Calculated properties

Calculations on a Ga atom (bonded to 4 O and 1 H; to 5 O without the defect; 2.07 Å from the defect) at an O vacancy holding one H (charge +1; as H on metal; the missing O was bonded to 2 In and 2 Ga; nearest metals Ga at 2.1 Å, In at 2.2 Å, Ga at 2.4 Å, In at 2.9 Å and In at 3.4 Å) in amorphous In-Ga oxide (In:Ga = 1:1) with r2SCAN (remark: not checked against measurements; a learned potential made the glass; the structure isn't a minimum in HSE06; without the cell's charged background, about 0.2 eV higher per unit of positive charge; with the core hole its sign may differ) yield an initial-state Ga 1s binding-energy shift (relative to its element's mean in the defect-free film) of 0.75 eV and an initial-state Ga 1s binding-energy shift (relative to the same atom without the defect) of 0.66 eV.
With rev-vdW-DF2, we obtain for the gas-to-solid reaction forming one MoSi2(s) from Mo(PF3)6(g) and 4 SiH3Cl(g), with 6 PF3(g), 2 SiCl2(g) and 6 H2(g) as by-products (remark: this method missed its lab check, putting depositions too far uphill) a reaction free energy with each gas at 1 bar (200 °C) of -2.98 eV, a reaction free energy with each gas at 1 bar (300 °C) of -4.25 eV and a reaction free energy with each gas at 1 bar (400 °C) of -5.52 eV.